Simulation summary

Q: What does PET-OMat-S (machine-learned potential) give for Cd5Y in Cmmm?
A: The formation energy per atom is -0.2 eV atom⁻¹.

Q: What does r²SCAN give for Ba3 Ca4 Si2 Sn2 Sr1 in Pm (periodic 1/1 multilayer)?
A: The formation energy per atom is -0.7 eV atom⁻¹.

Task: estimate the r2SCAN+D3(BJ) result for ordered Ta0.5Nb0.5S2 in P-6m2 (periodic 3/3 multilayer).
Answer: formation energy per atom -1.3 eV atom⁻¹

Q: What does HSE give for C2 Hf2 S1 Se1 Zr2 in P-6m2 (periodic 3/3 multilayer)?
A: The formation energy per atom is -1.4 eV atom⁻¹.

Task: estimate the HSE06+D3(BJ) result for Bi2 Cl1 I1 Se2 in P3m1 (periodic 1/1 multilayer).
Answer: formation energy per atom -0.7 eV atom⁻¹

Task: estimate the GGA-PBEsol result for Fe1 Mn1 Ni2 in P4/mmm (periodic 1/1 multilayer) (remark: not the ground state).
Answer: formation energy per atom 0.0 eV atom⁻¹

Q: What does r2SCAN+D3(BJ) give for Re2S2SeTe in P3m1?
A: The formation energy per atom is -0.2 eV atom⁻¹.

Task: estimate the r²SCAN result for CsAuSe in Cmcm.
Answer: formation energy per atom -0.9 eV atom⁻¹